{"formula": "GaAlTe3", "sg": "Cc, #9", "xc": "HSE06", "average volume per atom [Å3/atom]": 32.3}
{"formula": "WRu2Be", "sg": "Fm-3m, #225", "case": "(110) slab", "xc": "r²SCAN", "specific surface energy [J/m^2]": 3.16}
{"formula": "BaGeTeO6", "sg": "P312, #149", "case": "(0001) slab", "xc": "r²SCAN", "non-dissociative H2 adsorption energy with the r2SCAN functional [eV]": -0.15}
{"formula": "K24Ag7InF48", "sg": "P-1, #2", "xc": "HSE06", "calculated energy gap [eV]": 2.80}
{"formula": "SiAs (silicon arsenide)", "sg": "P6_3/mmc, #194", "xc": "r2SCAN+rVV10", "lowest antisite pair formation energy [eV]": 1.53}
{"formula": "SmSnF7", "sg": "P2_1/c, #14", "xc": "r²SCAN", "bulk modulus B0 [GPa]": 49}
{"formula": "ScAl2", "sg": "Cmmm, #65", "case": "(100) slab", "xc": "r²SCAN", "specific surface energy [J/m^2]": 1.47}
{"formula": "CuZn2AlS4", "sg": "I-42m, #121", "xc": "r2SCAN+rVV10", "G-modulus [GPa]": 36, "tensile modulus [GPa]": 96}
{"formula": "LaMgPd", "sg": "P-62m, #189", "case": "H interstitial defect (H_i)", "xc": "r²SCAN", "change in total magnetic moment of the cell on adding one H atom [Bohr magnetons]": 0.00}
{"formula": "V8C7", "sg": "P4_332, #212", "case": "dilute-limit P incorporation", "xc": "r²SCAN", "E_sol(P_C) [eV]": 1.80, "C-site substitutional solution enthalpy of P at solute saturation [eV]": 2.50, "change in supercell volume on replacing one carbon atom with phosphorus [Å³]": 10.1}
{"formula": "BaCdSbF", "sg": "P4/nmm", "xc": "DD-RSH-CAM with spin-orbit coupling", "calculated energy gap [eV]": 0.92}
{"formula": "Li2PdGe", "sg": "F-43m, #216", "xc": "r2SCAN+rVV10", "elongation of the Wulff shape": 1, "particle flatness (Wulff model)": 1, "area fraction of the dominant facet family in the Wulff shape [%]": 72, "Wulff-shape surface energy Σγ_hkl A_hkl/ΣA_hkl [J/m^2]": 0.977, "formation energy ΔEf for a 5 nm crystallite [eV/atom]": -0.430, "particle sphericity from the Wulff construction": 0.92}